Calculated properties

sinoite (Si2N2O)
functional: DFT (PBEsol)
hole effective mass m_h* harmonically averaged over directions: 2.344 m0
Voigt–Reuss–Hill shear modulus: 92.76 GPa
Young's modulus (Voigt–Reuss–Hill average): 223.3 GPa
polycrystalline Poisson's ratio ν (Hill average): 0.204
v_L (polycrystal): 9.482 km s⁻¹
lab value: shear modulus 100 GPa (ceramic, extrapolated to zero porosity, MgO additive, ultrasonic phase comparison), Young's modulus 222 GPa (ceramic, hot pressed with 5 wt% MgO, 99% dense), Poisson's ratio 0.2 (ceramic, extrapolated to zero porosity, MgO additive, ultrasonic phase comparison)